Calculated properties

hybrid DFT (HSE06) run on YHfIr2Al (I-4m2, tetragonal), lattice fixed to that of YTiIr2Al finished: minimum optical phonon frequency ω_min at the Γ point (imaginary modes negative) = 105.0 cm⁻¹
DFT (LDA) run on GaAlN2 (P3m1, trigonal) finished: electron band mass = 0.25 mₑ
MACE-MPA-0 (machine-learned potential) run on L12 ZrPt3 (Pm-3m) finished: formation energy from the elements = -1.02 eV atom⁻¹; vs lab value: ZrPt3 (P63/mmc): formation enthalpy -1.43 eV/atom (298 K)
DFT (LDA) run on La4Se3O4 (Amm2, orthorhombic), -0.8% biaxial strain parallel to (010) finished: energy relative to the unstrained structure = 1.327 meV per atom, mean biaxial stress (tension positive) = -1.341 GPa
PBEsol+DMFT run on L12-ordered Ni3Co, +0.8% biaxial strain parallel to (001) finished: computed E_gap = 0.00 eV
RS-DDH run on KGeH3 (P21/m, monoclinic) finished: computed E_gap = 4.03 eV
DFT (r2SCAN) run on Na2ScPS4 (P2/m, monoclinic) finished: minimum optical phonon frequency ω_min at the Γ point (imaginary modes negative) = -221.0 cm⁻¹, mean high-frequency relative permittivity = 8.194, orientationally averaged refractive index in the long-wavelength limit = 2.862
DFT (LDA) run on VMoSi2Ge2 (Cm, monoclinic) (remark: doubtful: it includes the strain energy of another functional's geometry) finished: mixing energy relative to VMoSi4 and VMoGe4 in the C2/m structure = 25.14 meV per atom
hybrid DFT (HSE06) run on Sc3Bi2Se (Immm, orthorhombic), lattice fixed to that of Sc3Sb2Se finished: minimum optical phonon frequency ω_min at the Γ point (imaginary modes negative) = 48.73 cm⁻¹
DFT (r2SCAN) run on Pb2Sb2O4IBr (Pm) finished: hole effective mass (harmonic mean over directions) = 1.199 mₑ, largest normal-mode wavenumber at the simulation cell's Brillouin-zone center = 574.9 cm⁻¹, mixing energy relative to PbSbO2I and PbSbO2Br in the P21/m structure = 3.246 meV per atom
evGW0@r2SCAN run on NaSe (R3m, rhombohedral) finished: computed direct gap Eg,dir = 2.401 eV
evGW0@PBEsol run on YAuS2 (R-3m, rhombohedral) finished: computed E_gap = 3.04 eV